Calculated properties

optB88-vdW gives C₁₀H₈Cl₂CuI₂N₂ [P-1] (+1.5% [100] uniaxial strain, lateral dimensions fixed) a directionally averaged hole effective mass (harmonic mean) of 2.130 m_0 and a maximum atom-resolved spin moment of 0.473 μB.
DFT-PBEsol gives Hf₂La₂O₅Se₂ [I4/mmm] (ε_biax = -1.5% in the (001) plane) a V/N of 17.8 A^3/atom.
hybrid DFT (HSE06) predicts that TlZn₄Cu₅ [P4/mmm] has a DOS within ~0.2 eV of EF of 0.208 states/eV per atom.
HSE06+D3 gives CS₂ [Cmce] (at 0.5 GPa) a computed lowest direct bandgap of 4.024 eV and a directionally averaged hole effective mass (harmonic mean) of 1.299 m_0.
DFT (r2SCAN) predicts that Ba2Mn3O5 [Immm] has a formation energy per atom of -2.33 eV/atom.
r2SCAN+rVV10 predicts that NiGeSe₂ [P4/nmm] has a D_calc of 5.692 g/cm3, a mean nearest-neighbour distance of 2.412 angstrom, a unit-cell parameter a of 4.510 angstrom, a lattice constant c of 8.297 angstrom and a mean bond length between the Se site and its 4 nearest neighbours of 2.493 angstrom.
DFT (r2SCAN) gives Rh₃V [Pm-3m] a K0 of 279 GPa.
DFT (LDA) predicts that Ba₂Se₃ [P-1] has a Debye temperature derived from elastic moduli of 156.6 K.
DFT (r2SCAN) predicts that La2LuSn2 [Immm] has a D_calc of 7.217 g/cm3, a mean nearest-neighbour distance of 3.169 angstrom, a unit-cell parameter a of 4.729 angstrom, a unit-cell edge length b of 6.740 angstrom, a lattice constant c of 9.965 angstrom and a mean bond length between the Lu site and its 4 nearest neighbours of 3.023 angstrom.
PET-MAD-S 1.6 (machine-learned potential) predicts that BeCN₂ [I-42d] (+1.5% (001) biaxial strain, out-of-plane dimension fixed) has an E_strain of 2.315 meV/atom and an average in-plane stress (tensile positive) of 2.545 GPa.
HSE12s predicts that Ag7In [Pmmm] (on the lattice of Ag7Al) has a DOS within ~0.2 eV of EF of 0.226 states/eV per atom.
hybrid DFT (HSE06) gives ZnAgSeH [R-3m] (in the unit cell of NaZnSeH) a mean nearest-neighbour distance of 2.146 angstrom and a mean bond length between the Ag site and its 6 nearest neighbours of 2.720 angstrom.